Calculated properties

Tl2Ga2Se2TeS (#42) by PBEsol (remark: doubtful: the gap is so narrow that the bands may be inverted) -> mean electron mass 0.30 electron masses
LaLu5Al2O12 (#8) by PBEsol -> mean electron mass 0.39 electron masses
SrCa3Pb2Ti2O12 (#81) by PBEsol -> mean electron mass 0.41 electron masses
K4Mg4Sb3As (I4mm) by LDA -> mean electron mass 0.14 electron masses
TlF-I (P4/nmm), sheet, 1 layer by LDA -> mean electron mass 0.36 electron masses
InGaAlPAs2 (#6) by PBEsol -> mean electron mass 0.06 electron masses
Mg2SiGeN4 (Pc) by LDA -> mean electron mass 0.32 electron masses
BiPTa2O4S4 (#8), sheet, number of layers: 2 by PBE+D3(BJ) -> mean electron mass 0.66 electron masses
SnGeBi4Te8 (#12) by LDA -> mean electron mass 0.12 electron masses
Sb2Ge3O9 (P63/m), sheet, 1 layer by r2SCAN+D3(BJ) -> mean electron mass 5.47 electron masses
BiSb3Se2Te4 (Cm), sheet, 1 layer by PBE+D3(BJ) -> mean electron mass 0.10 electron masses
Y2ScAlN4 (#8) by PBE -> mean electron mass 0.38 electron masses